Task: estimate the PBEsol on r²SCAN+rVV10 geometries result for an unsupported 6-cation-layer HfO2 (001) slab cleaved from the tetragonal P42/nmc phase (indexing cell: 3.6 × 3.6 × 5.2 Å, surface substitution: O → 2 Cl, count on each face: 1 per 25 Å² cell) (remark: not checked against measurements; the bare film is only metastable; it may have no barrier to the lower form; only metastable).
Answer: E(products) − E(reactants) per O replaced by 2 Cl when the clean slab reacts with HCl and liberates H2O -0.248 eV

Task: estimate the HSE06 on r²SCAN geometries result for an In atom (bonded to 5 O; 3.54 Å from the defect) at an O vacancy (charge 0; the missing O was bonded to 2 In, 1 Ga and 1 Zn; nearest metals Zn at 1.6 Å, Ga at 1.7 Å, In at 2.4 Å, In at 2.6 Å and In at 3.5 Å) in amorphous indium gallium zinc oxide with an atomic ratio of In:Ga:Zn = 2:3:1 (remark: such values missed their lab check, which had only other elements; a learned potential made the glass).
Answer: ¹¹⁵In nuclear quadrupole coupling constant (C_Q) 225 MHz

Q: What does r²SCAN+rVV10 give for the reaction O-H* + SiH(NMe2)3 → O-SiH(NMe2)2* + HNMe2 (first ligand exchange) on germanium (100)-(2×1) surface passivated with one OH and one H per dimer, OH groups in a line on one side of the dimer row (1.28 nm² surface cell)?
A: The r(Si-O), bond formed, in the product geometry is 1.65 angstrom.

Q: What does r²SCAN on r²SCAN+rVV10 geometries give for a surface Al atom (bonded to 6 Al, and to Cl of the adsorbate; 0.3 Å above the adsorbate-free surface's top heavy atom) beside the adsorbed product of the step BCl3 → BCl2* + Cl* on pristine aluminum (111) substrate (adsorbed at a surface density of 0.91 × 10¹⁴ per cm²) (remark: the product may have lower forms)?
A: The Bader atomic charge q(Al) in the electronic ground state is 0.83 e and the net Bader charge of the core-ionized aluminum atom, core-hole charge included is -0.43 e.

Q: What does harmonic transition-state theory on RPBE//rev-vdW-DF2 give for the reaction CH3CH2I* → C2H5* + I* on Ru(0001) precovered with 11.8 F per nm² (1.02 nm² cell) (remark: the barrier may be far too high, as the path may not begin at the reactant's lowest pose; only an estimate, as no saddle converged)?
A: The log10(k1/s⁻¹), forward step, T = 200 °C is -14.8, the log10(k1/s⁻¹), forward step, T = 300 °C is -10.0, the log10(k1/s⁻¹), forward step, T = 400 °C is -6.6 and the log10 of the probability of reaction per impinging gas molecule at 300 °C, provided the layer does not block it is -25.2.

Task: estimate the ωB97M-V/SMD//B3LYP-D4 result for the aqueous cleavage of the Si-O bond of Si(OSiH3)3-OH (a cluster model of SiO2) by water (helped by NH4⁺) (3 further explicit waters, etchant at 1 mol/L, an alternative to the lowest path found, associative path) (remark: this method missed its lab check).
Answer: effective activation Gibbs energy at 25 °C (maximum rise above the lowest preceding minimum, reactants included) 98.8 kJ/mol

Task: estimate the PBEsol on HSE06 geometries result for an N dangling bond (backed by three Ga) with S in place of the N (charge 0; 0.4 Å into the GaN from the interface at the N face (000-1) of GaN; nearest its centre are S at 0.0 Å, Ga at 2.2 Å and Ga at 2.2 Å) in a stack of SiO2 on the polar faces of GaN (remark: atoms' shifts narrowly missed their lab check; one small model of the interface).
Answer: defect-induced Si 2p core-level binding energy shift (initial-state approximation, single atom at 3.3 Å from the defect centre, lower-valued of 2 groups there) -0.05 eV, change in Si 2p binding energy on introducing the defect (initial-state model, single atom, higher in value of 2 kinds of site 3.3 Å from the defect centre) 0.08 eV, average initial-state N 1s BE shift due to the defect for the 3 atoms in the lower-valued of 2 groups 3.3 Å from its center -0.01 eV, change in N 1s binding energy on introducing the defect (initial-state model, single atom, higher in value of 2 kinds of site 3.3 Å from the defect centre) 0.05 eV, initial-state O 1s binding energy shift due to the defect, for a single atom 3.4 Å from the defect centre 0.00 eV and initial-state N 1s binding energy shift due to the defect, for a single atom 3.4 Å from the defect centre 0.11 eV

Q: What does PBEsol on HSE06 geometries give for Be on Ga's site next to a vacancy of Ga in wurtzite GaN [P63mc] (charge -1, spin 3/2, about C1 symmetry, nucleus: Ga with 4 N at 1.93 to 1.96 Å, 1.93 Å from the atom with the most spin) (remark: the isotropic part lacks core polarization)?
A: The A_iso(⁶⁹Ga) is -36.2 MHz and the ⁶⁹Ga anisotropic hyperfine parameter b (A∥ = a + 2b) is 0.60 MHz.